Calculations on a Ga2AsP region 1.7 µm thick with a doping level of 1 × 10¹⁵ cm⁻³ with VASP (mBJ) yield a breakdown voltage (BV) of 75.1 V, a threshold energy for electron-initiated impact ionization of 3.16 eV and an electron drift velocity at the onset of breakdown of 0.580 10⁷ cm/s. With VASP (PBE), we obtain for a wurtzite (2H) GaN layer 10 µm thick with a dopant density of 5 × 10^15 cm^-3 a breakdown voltage (BV) of 1360 V, a log10 of the tunneling current density at breakdown of -2.50 A/cm² and a hole-initiated impact ionisation threshold (E_th,h) of 3.05 eV. Calculations on a 2.6 µm wurtzite AlGa3N4 layer with a doping concentration of 1×10¹⁶ cm⁻³ with VASP (mBJ) yield a breakdown voltage (BV) of 1070 V, a critical electric field of 4.34 MV/cm, a log10 of the tunneling current density at breakdown of -7.92 A/cm² and an E-field for an electron avalanche coefficient of 10⁴ cm⁻¹ of 5.10 MV/cm. With VASP (mBJ), we obtain for a GaAs region 1.1 µm thick with a doping level of 1 × 10¹⁵ cm⁻³ a breakdown voltage (BV) of 36.1 V, an electron drift velocity at the onset of breakdown of 0.500 10⁷ cm/s and an electric field for a hole ionisation coefficient of 10⁴ cm⁻¹ of 0.341 MV/cm. With diode avalanche simulation with ionisation coefficients from HSE06-matched PBE bands and PBE phonons, we obtain for a GeSi region 1.05 µm thick with a doping level of 1 × 10¹⁵ cm⁻³ a breakdown voltage (BV) of 29.8 V. Calculations on a 5 µm wurtzite AlGaN2 layer with a doping concentration of 2.3×10¹⁶ cm⁻³ with PBE bands corrected to HSE06 with PBE electron-phonon scattering, in energy-diffusion and device equations yield a breakdown voltage (BV) of 1410 V and a critical electric field of 4.00 MV/cm. With VASP (PBE), we obtain for 10 µm of 2H-GaInN2, doped to 6e15 cm⁻³ a breakdown voltage (BV) of 38.5 V, a critical electric field of 0.297 MV/cm, a log10 of the tunneling current density at breakdown of 4.10 A/cm², an E-field for an electron avalanche coefficient of 10⁴ cm⁻¹ of 0.146 MV/cm and an electron drift velocity at the onset of breakdown of 3.31 10⁷ cm/s. Calculations on a GaP region 0.8 µm thick with a doping level of 1 × 10¹⁵ cm⁻³ with VASP (PBE) yield a breakdown voltage (BV) of 34.0 V and a threshold energy for electron-initiated impact ionization of 2.74 eV. With VASP (mBJ), we obtain for 1.4 µm of Al3InP4, doped to 3e16 cm⁻³ a breakdown voltage (BV) of 80.0 V and a threshold energy for electron-initiated impact ionization of 3.56 eV.